{"formula": "Al2Ga2Se3S2", "sg": "Cm", "xc": "hybrid DFT (HSE06)", "remark": "doubtful: it includes the strain energy of another functional's geometry", "energy of mixing from Al4Se3S2 and Ga4Se3S2 in the C2/m structure [meV/atom]": -37.99}